r2SCAN meta-GGA run on La4IrSn in C2/c finished: colour CIELAB (L*) = 78, colour CIELAB (a*) = 0.00, colour CIELAB (b*) = 5, colour CIELAB (C*) = 5
r2SCAN meta-GGA run on MgPd2Al2 in P4/mbm finished: colour CIELAB (L*) = 81, colour CIELAB (a*) = -3, colour CIELAB (b*) = 0.00, colour CIELAB (C*) = 3
r2SCAN meta-GGA run on Hf4ZnC2S in P-6m2 finished: colour CIELAB (L*) = 72, colour CIELAB (a*) = 6, colour CIELAB (b*) = 5, colour CIELAB (C*) = 8
r2SCAN meta-GGA run on La5Zr3N8 in R-3m finished: colour CIELAB (L*) = 46, colour CIELAB (a*) = -6, colour CIELAB (b*) = -14, colour CIELAB (C*) = 15
r2SCAN meta-GGA run on Fe2Rh3Pd in P4/mmm finished: colour CIELAB (L*) = 82, colour CIELAB (a*) = 1, colour CIELAB (b*) = 1, colour CIELAB (C*) = 2
r2SCAN meta-GGA run on ordered NbAs0.5P0.5 in Imm2 finished: colour CIELAB (L*) = 75, colour CIELAB (a*) = 1, colour CIELAB (b*) = 3, colour CIELAB (C*) = 4
r2SCAN meta-GGA run on CuAsSe in Pnma finished: colour CIELAB (L*) = 69, colour CIELAB (a*) = 0.00, colour CIELAB (b*) = 2, colour CIELAB (C*) = 2
r2SCAN meta-GGA run on Nb2GeB in P63/mmc finished: colour CIELAB (L*) = 75, colour CIELAB (a*) = -2, colour CIELAB (b*) = 0.00, colour CIELAB (C*) = 2
r2SCAN meta-GGA run on NbAu8 in I4/mmm finished: colour CIELAB (L*) = 82, colour CIELAB (a*) = 1, colour CIELAB (b*) = 8, colour CIELAB (C*) = 9
r2SCAN meta-GGA run on CaAg2Au4Ga in R-3m finished: colour CIELAB (L*) = 88, colour CIELAB (a*) = 0.00, colour CIELAB (b*) = 0.00, colour CIELAB (C*) = 0.00
r2SCAN meta-GGA run on fluorite-type PtIn2 finished: colour CIELAB (L*) = 83, colour CIELAB (a*) = 7, colour CIELAB (b*) = 28, colour CIELAB (C*) = 29
r2SCAN meta-GGA run on Ti3ON in R3c finished: colour CIELAB (L*) = 76, colour CIELAB (a*) = 0.00, colour CIELAB (b*) = 0.00, colour CIELAB (C*) = 1
r2SCAN meta-GGA run on Cs2Na(CO3)2 in R-3m finished: colour CIELAB (L*) = 20, colour CIELAB (a*) = 10, colour CIELAB (b*) = -9, colour CIELAB (C*) = 13
r2SCAN meta-GGA run on Sc8SiTe4Se3 in R-3m finished: colour CIELAB (L*) = 63, colour CIELAB (a*) = -2, colour CIELAB (b*) = 9, colour CIELAB (C*) = 9
r2SCAN meta-GGA run on Cu3Zn2Al2 in R-3m finished: colour CIELAB (L*) = 78, colour CIELAB (a*) = -1, colour CIELAB (b*) = -2, colour CIELAB (C*) = 2
r2SCAN meta-GGA run on La2AgSi3 in Fmmm finished: colour CIELAB (L*) = 73, colour CIELAB (a*) = 1, colour CIELAB (b*) = 2, colour CIELAB (C*) = 3
r2SCAN meta-GGA run on Nb3VW4 in P4/mmm finished: colour CIELAB (L*) = 80, colour CIELAB (a*) = 1, colour CIELAB (b*) = 1, colour CIELAB (C*) = 1
r2SCAN meta-GGA run on Sc3Ir5B2 in P4/mbm finished: colour CIELAB (L*) = 77, colour CIELAB (a*) = 1, colour CIELAB (b*) = 7, colour CIELAB (C*) = 8
r2SCAN meta-GGA run on V3CrIr4 in Cmmm finished: colour CIELAB (L*) = 82, colour CIELAB (a*) = 0.00, colour CIELAB (b*) = -1, colour CIELAB (C*) = 1
r2SCAN meta-GGA run on Y3Mg3PdSi2 in P-62m finished: colour CIELAB (L*) = 75, colour CIELAB (a*) = 2, colour CIELAB (b*) = -3, colour CIELAB (C*) = 4
r2SCAN meta-GGA run on Ba2Au4Sn3Sb in P-4m2 finished: colour CIELAB (L*) = 76, colour CIELAB (a*) = 2, colour CIELAB (b*) = 1, colour CIELAB (C*) = 2
r2SCAN meta-GGA run on V3Mo8 in C2/m finished: colour CIELAB (L*) = 81, colour CIELAB (a*) = -2, colour CIELAB (b*) = 1, colour CIELAB (C*) = 2
r2SCAN meta-GGA run on Ca2Cu3Al2 in C2/m finished: colour CIELAB (L*) = 80, colour CIELAB (a*) = 1, colour CIELAB (b*) = 6, colour CIELAB (C*) = 7
r2SCAN meta-GGA run on ScMoMn4 in F-43m finished: colour CIELAB (L*) = 79, colour CIELAB (a*) = 0.00, colour CIELAB (b*) = 1, colour CIELAB (C*) = 1